crystal & symmetry & case & method & result \\
\hline
Gd-Pd compound GdPd & Cmcm & uniaxial strain ε = -1% along [010] & PBEsol & longest Gd–neighbour distance in the first coordination sphere 2.984 angstrom; mean strain normal to the load axis 0.368 % \\
barium gadolinium silicide BaGdSi4 & Immm & +2% (010) biaxial strain & PBEsol & longest Gd–neighbour distance in the first coordination sphere 3.155 angstrom; εzz (z normal to the (010) plane) -1.622 % \\
monoclinic Gd2O3 & - & -2.4% (001) biaxial strain & PBEsol & longest Gd–neighbour distance in the first coordination sphere 2.691 angstrom; εzz (z normal to the (001) plane) 1.634 % \\
GdCoNi4 & Cmmm & - & PBEsol & longest Gd–neighbour distance in the first coordination sphere 3.126 angstrom \\
Gd-Ni compound GdNi & Cmcm & uniaxial strain ε = -1.2% along [001] & PBE & longest Gd–neighbour distance in the first coordination sphere 3.021 angstrom; mean strain normal to the load axis 0.533 % \\
gadolinium europium oxide Gd2EuO3 & Imm2 & - & PBE & longest Gd–neighbour distance in the first coordination sphere 2.312 angstrom \\